First-principles data

CoPt2Cu (R-3m), (0001) surface / RPBE (remark: on the Cu side of (0001), nearest to Cu) / dissociative adsorption barrier of gas-phase O2 (RPBE) 0.01 eV
NiO3Pt (R3c, #161), (11-20)-oriented surface, on: cation / r2SCAN+U / E_ads (NH3, metal/metalloid ion site) -2.48 eV
O5PSb (C2/c, #15) / r²SCAN / compression modulus 101 GPa
N17Sc15 (P4/nmm, #129), (001)-oriented surface / r2SCAN+rVV10 / ionisation energy 3.9 eV
Bi2OSe2 (P4/nmm), (001) surface / HSE06, as a correction to r2SCAN+rVV10 / IP_HSE06 5.44 eV / HSE06 electron affinity of the most stable surface 4.43 eV
B3Ba2Ca2N6Na (C2/m, #12), (110)-oriented surface / r²SCAN (remark: may be polar) / surface energy σ 1.1 J m⁻²
Li3MoNaO5 (P-1, #2), (21-1)-oriented surface / r2SCAN+U / surface energy σ 0.7 J m⁻²
As3CoMo2 (Pnma, #62) / r²SCAN / maximum local magnetic moment 0.98 Bohr magnetons / spontaneous magnetization 0.00 T / modulus of the electron spin polarization P(EF) 0.00 % / energy gain of the FM state over the most stable alternative spin configuration -13 meV per magnetic atom
SiTc2W (Fm-3m, #225) / r²SCAN / r2SCAN full-QHA average linear CTE at 300 K 6.8 10⁻⁶/K / percentage of the positive CTE contribution offset by negative-Grüneisen modes at 300 K (r2SCAN) 0.00 %
CaCd2F6 (P-3m1, #164) / HSE06 / calculated E_gap 6.0 eV
KS4SiSr4 (Pban, #50) / HSE06 / calculated E_gap 1.2 eV
Nb2WSe2S4 (Cm) / optB86b-vdW / volume per atom 20 Å³/atom